First-principles data

Ag substituting for one W atom at a depth of 1.2 Å in Si-terminated tetragonal WSi2(112), Ag relaxes off the site by rev-vdW-DF2 → height of Ag above the clean surface's top atoms 0.46 Å, displacement of Ag from the lattice site 1.71 Å, distance from Ag to the nearest Si 2.49 Å, Bader charge of Ag -0.20 e, largest displacement of a host atom 0.90 Å
Ag in place of one Al atom in the top plane of the Al/Ir-terminated IrAl(110) surface by rev-vdW-DF2 → height of Ag above the clean surface's top atoms 0.38 Å, displacement of Ag from the lattice site 0.38 Å, distance from Ag to the nearest Ir 2.76 Å, distance from Ag to the nearest Al 2.97 Å, Bader charge of Ag 0.00 e, largest displacement of a host atom 0.09 Å
Ag_Al in RhAl(110) (top surface layer, Al/Rh-terminated) by rev-vdW-DF2 → height of Ag above the clean surface's top atoms 0.33 Å, displacement of Ag from the lattice site 0.33 Å, distance from Ag to the nearest Rh 2.73 Å, distance from Ag to the nearest Al 2.95 Å, Bader charge of Ag -0.10 e, largest displacement of a host atom 0.10 Å
single silver atom substituted into the palladium lattice 3.9 Å beneath the (100) face by rev-vdW-DF2 → height of Ag above the clean surface's top atoms -3.87 Å, displacement of Ag from the lattice site 0.01 Å, distance from Ag to the nearest Pd 2.78 Å, Bader charge of Ag 0.12 e, largest displacement of a host atom 0.05 Å
NbSi2(10-12) slab with one Ag atom substituted at the Nb site 1.2 Å below its Si-terminated surface by rev-vdW-DF2 → height of Ag above the clean surface's top atoms -1.04 Å, displacement of Ag from the lattice site 0.15 Å, distance from Ag to the nearest Si 2.66 Å, distance from Ag to the nearest Nb 3.18 Å, Bader charge of Ag -0.23 e, largest displacement of a host atom 0.49 Å
Ag_Al in Al3Sc(111) (top surface layer, Al/Sc-terminated) by rev-vdW-DF2 → height of Ag above the clean surface's top atoms -0.23 Å, displacement of Ag from the lattice site 0.23 Å, distance from Ag to the nearest Al 2.84 Å, distance from Ag to the nearest Sc 2.92 Å, Bader charge of Ag -1.00 e, largest displacement of a host atom 0.08 Å
substitutional Ag at the Co site 0.2 Å below the Al/Co-terminated CoAl(110) surface by rev-vdW-DF2 → height of Ag above the clean surface's top atoms 0.32 Å, displacement of Ag from the lattice site 0.52 Å, distance from Ag to the nearest Al 2.58 Å, distance from Ag to the nearest Co 2.90 Å, Bader charge of Ag -1.06 e, largest displacement of a host atom 0.13 Å
single silver atom substituted into the molybdenum lattice 4.4 Å beneath the (110) face by rev-vdW-DF2 → height of Ag above the clean surface's top atoms -4.37 Å, displacement of Ag from the lattice site 0.00 Å, distance from Ag to the nearest Mo 2.78 Å, Bader charge of Ag -0.59 e, largest displacement of a host atom 0.06 Å